First-principles data

Au$_2$BiSr$_2$, (110)-oriented film, ~14 Å thick, indexed on the ordered crystal's axes, outermost Sr replaced by Ca; HISS; density of states N(E) averaged over approximately E$_F$ ± 0.2 eV: 0.222 states/eV per atom
Al$_2$CaRh$_2$ (#129); GGA-PBEsol; ΔE$_f$: -0.8 eV/atom
TiTaAl2C4 (C2/m), (010) surface, 6.2 Å film; LDA; ionisation energy: 5.2 eV
NV (#109), nickel substitutional on vanadium, sublattice concentration 1/18; LDA (remark: doubtful: it includes the strain energy of another functional's geometry); energy of substitution: 4.3 eV
AsCa$_2$H$_2$PZn$_2$ (#8); PET-OMat-S (machine-learned potential); polycrystalline shear wave velocity: 3.284 km/s; Debye temperature Θ$_D$ from the average sound velocity: 415.7 K
MgNiRh$_2$ (#119), neutral magnesium-on-rhodium antisite (site 1 of 2), 32-atom cell, chemical potentials of the pure elements; OFR2 (remark: doubtful: it includes the strain energy of another functional's geometry); energy of formation: -0.3 eV
Ba$_5$GaZn$_4$ (#123), (110)-oriented surface, 11.3 Å thick; r²SCAN; work function Φ: 2.4 eV
Al$_2$AsP (#122), (110)-oriented surface, 7.9 Å thick; r2SCAN+D3(BJ)-ATM; conduction band minimum below the vacuum level: 4.2 eV
CuI (P-3m1), sheet, 2 layers; r2SCAN+D3(BJ); ionisation energy: 4.9 eV; vs observed: CuI (F-43m): ionisation energy = 6 eV (photoemission threshold)
MnNi$_5$ (#189), (10$\bar{1}$0)-oriented surface, 11.1 Å thick; r²SCAN; mean nearest-neighbor separation: 2.437 Å; distance between the top and bottom atomic planes of the slab: 9.908 Å; shortest interatomic distance: 2.402 Å
C40 Ge$_2$Ta, (11$\bar{2}$0)-oriented surface, 9.1 Å thick; vdW-DF3-opt1; work function Φ: 4.4 eV
As$_2$Cr$_2$Eu (#71), iron substitutional on chromium, sublattice concentration 1/16; GGA-PBEsol; unit cell dimension a: 3.858 Å; unit cell dimension b: 3.860 Å; lattice parameter c: 11.91 Å; average distance from the dopant site to its 8 nearest neighbors: 2.561 Å; volumetric strain based on volume per atom: -0.357 %
Ga$_3$Y (#221), neutral yttrium self-interstitial, 32-atom cell, Y-rich growth conditions; GGA-PBEsol; energy of formation: 0.4 eV
K$_2$Ni$_3$S$_4$ (#70), (010)-oriented surface, 5.0 Å thick; EV93; ionisation energy: 3.2 eV
AsBaFMg (#129), (100)-oriented surface, 13.1 Å thick; r2SCAN+SOC; ionisation energy: 3.9 eV
HfN$_5$Y$_4$ (#87); HSE (remark: doubtful: it includes the strain energy of another functional's geometry); ΔE$_f$: -1.9 eV/atom
C$_3$N$_4$Zr$_7$ (#12); LDA; density of states N(E) averaged over approximately E$_F$ ± 0.4 eV: 0.263 states/eV per atom
CaGeO$_3$ (#148), (11$\bar{2}$0)-oriented surface, 5.2 Å thick; HSE; theoretical min. direct gap: 4.742 eV
O$_2$Sc (#12), (010)-oriented surface, 5.0 Å thick; r2SCAN+D3(BJ); conduction band minimum below the vacuum level: 1.7 eV
BaS$_4$Ti (#15), zirconium substitutional on titanium, sublattice concentration 1/8; GGA-PBEsol; theoretical widest band gap in the vicinity of the Fermi level: 1.290 eV; theoretical HOMO-LUMO energy gap ΔE$_{HL}$: 1.290 eV
Hf$_2$S$_5$SeSn (#156), bromine substitutional on selenium, sublattice concentration 1/4; HSE06+D3(BJ); theoretical widest band gap in the vicinity of the Fermi level: 1.359 eV; theoretical HOMO-LUMO energy gap ΔE$_{HL}$: 0.000 eV
BeZnTe2 (P-4m2), neutral Be vacancy, 32-atom cell, from the pure elements; GGA-PBEsol; energy of formation: 2.0 eV
Co$_2$Nb$_8$RhSb$_4$ (#121), neutral cobalt-site vacancy, 30-atom cell, chemical potentials of the pure elements; HSE (remark: doubtful: it includes the strain energy of another functional's geometry); energy of formation: 1.9 eV
CNb$_2$ (#164), germanium substitutional on carbon, sublattice concentration 1/9; HSE; energy of substitution: 4.3 eV